Simulation summary

Task: estimate the r²SCAN+rVV10 result for the reaction MoO2Br* + H2 → MoHO2* + HBr on amorphous Si$_{3}$N$_{4}$ substrate (NH$_{2}$ density 4.3/nm², NH density 4.3/nm²) after HBr-eliminating chemisorption of the MoO$_{2}$Br$_{2}$ precursor on N-H* to give N-MoO$_{2}$Br* (surface cell area 1.16 nm²) (remark: its edge-sharing tetrahedra may be unusually reactive; one patch of a glass that a learned potential made; the precursor's own reaction is doubtful; the slab has a lower form).
Answer: length of the new Mo-H bond in the product 1.73 Å